[r2SCAN+rVV10] R-3m LiPb(11-20) on I-42d AgAlTe2(110) (remark: this method failed a lab check: work of separation): W_sep = 0.58 J/m2
[r2SCAN+rVV10] ilmenite-type MgTiO3 (10−14) with a Rh (001) overlayer (remark: this method failed a lab check: a work of adhesion's change between two substrates): W_sep = 1.38 J/m2, work of adhesion (limited to the metal's work of cohesion) = 1.38 J/m2, equilibrium contact angle = 123 °
[r2SCAN+rVV10] hexagonal Ni3N (10-11)/trigonal Se (10-10) interface (remark: this method failed a lab check: work of separation): W_sep = 2.82 J/m2
[r2SCAN+rVV10] Heusler Co2MnSn (111)/trigonal BaMg2P2 (0001) interface (remark: this method failed a lab check: work of separation): W_sep = 3.14 J/m2
[r2SCAN+rVV10] Sn-terminated orthorhombic perovskite-type SrSnO3 (010) with a La (001) overlayer (remark: the interface didn't stay intact; this method failed its lab check): W_sep = 4.73 J/m2, work of adhesion (limited to the metal's work of cohesion) = 1.68 J/m2, equilibrium contact angle = 0 °
[r2SCAN+rVV10] Ta(110) on B-ended NbB2(0001) (aluminium diboride structure) (remark: this method failed its lab check): W_sep = 6.61 J/m2, work of adhesion (limited to the metal's work of cohesion) = 5.72 J/m2, equilibrium contact angle = 0 °
[r2SCAN+rVV10] fcc Cu (100)/cubic MgSe (100) interface (remark: this method failed a lab check: work of separation): W_sep = 1.03 J/m2
[r2SCAN+rVV10] Sr-terminated orthorhombic perovskite-type SrHfO3 (101) with a TiAl (101) overlayer (remark: this method failed a lab check: a work of adhesion's change between two substrates): W_sep = 1.28 J/m2, work of adhesion (limited to the metal's work of cohesion) = 1.28 J/m2, equilibrium contact angle = 112 °
[r2SCAN+rVV10] tetragonal Ba2CaWO6 (110)/tetragonal Sr2TiO4 (001) interface: W_sep = 1.14 J/m2, smallest cross-interface atomic separation = 1.92 angstrom, interface dipole (ID) = 1.37 eV
[r2SCAN+rVV10] cubic LaSe (100)/orthorhombic YF3 (010) interface (remark: this method failed a lab check: work of separation): W_sep = 0.57 J/m2
[r2SCAN+rVV10] fcc Cu (111)/cubic Tl2PtCl6 (111) interface (remark: this method failed a lab check: work of separation): W_sep = 1.11 J/m2
[r2SCAN+rVV10] C2/m Al2O3(100) on Fm-3m NiO(100): W_sep = 2.38 J/m2, smallest cross-interface atomic separation = 1.94 angstrom, interface dipole (ID) = 0.45 eV
[r2SCAN+rVV10] δ-NbN (100)/rhombohedral RbLaS2 (10-14) interface (remark: this method failed a lab check: work of separation): W_sep = 0.77 J/m2
[r2SCAN+rVV10] orthorhombic BaZnF4 (010)/orthorhombic Ag2SO4 (011) interface: W_sep = 0.64 J/m2, smallest cross-interface atomic separation = 2.39 angstrom, interface dipole (ID) = -0.43 eV
[r2SCAN+rVV10] cubic Sc3InN (100)/orthorhombic Ba2ZnBi2 (010) interface (remark: this method failed a lab check: work of separation): W_sep = 0.94 J/m2
[r2SCAN+rVV10] Fm-3m Na2Se(111) on P63mc CdS(0001)A: W_sep = 0.71 J/m2, smallest cross-interface atomic separation = 2.77 angstrom, interface dipole (ID) = -1.95 eV